Computed values

| Crystal | System | Theory | Remark | Energy of the conduction valley at 0.21 of the way from Γ to Z relative to the band edge in the undoped host [eV] | Energy of the R conduction valley above the CBM, undoped host [eV] | Variation with doping of E_c,R − E_CBM [eV] |
|---|---|---|---|---|---|---|
| crystalline InAlP2 (P-4m2) with 6.8×10²⁰ cm⁻³ of C impurities at 6.25% In-site occupancy | ordered alloy, neutral dopants (periodic supercell), pristine r2SCAN lattice, site symmetry C_s, spin-orbit coupling excluded | TASK on r2SCAN geometries | not checked against measurements; another form is close in energy, and other methods may prefer it | 0.113 | 0.117 | -0.308 |